DFT results

enargite-type copper thiophosphate by r²SCAN -> m$_h$* (Fröhlich model) 0.81 mₑ, electron Fröhlich mass 0.78 mₑ
Al2SiO5 (space group Pnnm) by r²SCAN -> m$_h$* (Fröhlich model) 4.1 mₑ, electron Fröhlich mass 0.47 mₑ
hexagonal ScAlCO (space group #186) by r²SCAN -> m$_h$* (Fröhlich model) 0.92 mₑ, electron Fröhlich mass 0.81 mₑ
tetragonal zircon bismuth vanadate (space group #141) by r²SCAN -> m$_h$* (Fröhlich model) 0.92 mₑ, electron Fröhlich mass 2.3 mₑ
GeS2 (space group I-42d) by r²SCAN -> m$_h$* (Fröhlich model) 0.76 mₑ, electron Fröhlich mass 1.3 mₑ
clinopyroxene ZnSiO3 (space group C2/c) by r²SCAN -> m$_h$* (Fröhlich model) 3.2 mₑ, electron Fröhlich mass 0.43 mₑ
monoclinic CuPt$_2$S$_4$ (space group #10) by r²SCAN -> m$_h$* (Fröhlich model) 0.85 mₑ, electron Fröhlich mass 0.29 mₑ
tetragonal ordered Mg$_{0.25}$Hg$_{0.5}$Cd$_{0.25}$Se (space group #121) by r²SCAN -> m$_h$* (Fröhlich model) 0.51 mₑ, electron Fröhlich mass 0.075 mₑ
tetragonal AgIn$_3$P$_2$Se$_2$ (space group #115) by r²SCAN -> m$_h$* (Fröhlich model) 0.53 mₑ, electron Fröhlich mass 0.067 mₑ
rhombohedral ordered Ga$_{1.5}$Al$_{0.5}$O$_3$ (space group #148) by r²SCAN -> m$_h$* (Fröhlich model) 2.6 mₑ, electron Fröhlich mass 0.30 mₑ
monoclinic ordered Ga$_{0.25}$Al$_{0.75}$N (space group #8) by r²SCAN -> m$_h$* (Fröhlich model) 1.9 mₑ, electron Fröhlich mass 0.29 mₑ
monoclinic Ag$_3$P$_{11}$ (space group #8) by r²SCAN -> m$_h$* (Fröhlich model) 0.39 mₑ, electron Fröhlich mass 0.56 mₑ
pyroxene-type BiGaO$_3$ by r²SCAN -> m$_h$* (Fröhlich model) 1.4 mₑ, electron Fröhlich mass 0.36 mₑ
orthorhombic CaZrO3 (space group Pnma) by r²SCAN -> m$_h$* (Fröhlich model) 1.7 mₑ, electron Fröhlich mass 0.94 mₑ
MgHgSeS (space group R3m) by r²SCAN -> m$_h$* (Fröhlich model) 0.67 mₑ, electron Fröhlich mass 0.11 mₑ
monoclinic ordered Ga$_{0.75}$Al$_{0.25}$N (space group #8) by r²SCAN -> m$_h$* (Fröhlich model) 2.0 mₑ, electron Fröhlich mass 0.22 mₑ